- VS$_2$ (P-3m1), 2D sheet, 1 layer: r2SCAN (remark: doubtful: it includes the strain energy of another functional's geometry) formation enthalpy -0.96 eV atom⁻¹